Zn₄Cu₃La₂Mg (space group P-4m2), neutral La on the Mg site, pure-element reservoirs, 40-atom supercell by SevenNet-l3i5 (machine-learned potential) → energy of formation 0.64 eV
η-Ti₃N₂ (space group R-3m), O dopant on a N site, 1 out of 14 by mBEEF (remark: doubtful: it includes the strain energy of another functional's geometry) → substitutional energy -1.51 eV
Al₂Pd₂La (space group P4/nmm), neutral La on the Al site (4-fold site), 30 atoms/cell by DFT (r2SCAN) → near-Fermi-level density of states (DOS, window half-width ≈ 0.4 eV) 0.652 states/eV per atom
InSbTe₂, S dopant on a Te site (5-fold site) in a sheet, 1 out of 16 by hybrid DFT (HSE06) → near-Fermi-level density of states (DOS, window half-width ≈ 0.4 eV) 0.248 states/eV per atom
Pb₃Zr₅P (space group P6₃/mcm), neutral Zr vacancy (8-fold site), 36 atoms/cell by DFT (r2SCAN) → mean radial displacement of the defect's first coordination shell (positive outward) -0.081 angstrom, maximum host-atom displacement Δr_max 0.090 angstrom
Cu₃Mg₂Ge (space group P6₃/mmc), Li dopant on a Mg site, 1 out of 12 by DFT (LDA) (remark: doubtful: it includes the strain energy of another functional's geometry) → substitutional energy 0.05 eV
Cu₆Ni₆La (space group C2/m), Co dopant on a Ni site (12-fold site), 1 out of 12 by DFT (r2SCAN) → substitutional energy 0.36 eV
CuPt₇ (space group Fm-3m), Ti dopant on a Pt site (next to 2 Cu and 10 Pt), 1 out of 28 by vdW-DF2 → near-Fermi-level density of states (DOS, window half-width ≈ 0.4 eV) 1.000 states/eV per atom